At the r2SCAN level, Ti2Cd4N (space group P-3m1) shows a mean specific surface energy of the Wulff polyhedron of 0.88 J/m², a Wulff area fraction of the main facet family of 42 %, a degree of flatness of the equilibrium particle shape of 1.63, an elongation of the equilibrium crystal shape of 1, a Wulff shape sphericity Ψ of 0.84 and a formation energy of a 5 nm nanoparticle of -0.516 eV per atom.
According to r2SCAN, BaPt(SeO₃)₂ (space group C2/m, #12) has a mean specific surface energy of the Wulff polyhedron of 0.37 J/m², a Wulff area fraction of the main facet family of 60 % and a degree of flatness of the equilibrium particle shape of 3.22.
According to PBEsol, Tb₂TiN₂S₂ (space group Cmce, #64) has a mean specific surface energy of the Wulff polyhedron of 0.62 J/m², a Wulff area fraction of the main facet family of 59 %, a degree of flatness of the equilibrium particle shape of 2.81, an elongation of the equilibrium crystal shape of 1, a Wulff shape sphericity Ψ of 0.73 and a formation energy of a 5 nm nanoparticle of -1.818 eV per atom.
According to r2SCAN, post-perovskite NaZnF₃ has a mean specific surface energy of the Wulff polyhedron of 0.53 J/m², a degree of flatness of the equilibrium particle shape of 1.02, an elongation of the equilibrium crystal shape of 1.16 and a formation energy of a 5 nm nanoparticle of -2.706 eV per atom.